Within r2SCAN, an O atom (bonded to 1 In, 1 Ga and 1 Zn; 2.71 Å from the defect) at an O vacancy holding two H (charge 0; as two H on metals; the missing O was bonded to 3 Zn; nearest metals Zn at 1.6 Å, Zn at 2.1 Å, Zn at 2.3 Å, Zn at 3.1 Å and In at 3.7 Å) in a-InGaZnO<sub>4</sub> cooled at a rate of 270 × 10¹² K/s (remark: not checked against measurements; a learned potential made the glass; with the core hole its sign may differ) is found to have an initial-state O 1s core-level binding energy shift relative to the O average in the defect-free film of -0.39 eV and an O 1s binding energy shift in the initial-state approximation, relative to the same atom without the defect of 0.03 eV.